monoclinic Ti₂Ta₂Ga₅Sb₃ (130) surface (P2, no. 3) by r2SCAN+rVV10 => surface energy γ 1.47 J/m2